Compound & Case & Functional & Density of states within about 0.2 eV of the Fermi energy [states/eV per atom] \\
\hline
NbS2 & 2D slab & DFT-LDA & 0.829 \\